{"compound": "NaInGe2O6", "space_group": "C2/c", "system": "S substituting for O (2-fold site), 1 in 24", "method": "HSE06", "substitution energy [eV]": 2.89}
{"compound": "SrAg2Al5", "space_group": "Immm", "system": "Cd on the Ag site, 1 in every 8 substituted", "method": "HSE06", "substitution energy [eV]": 0.62}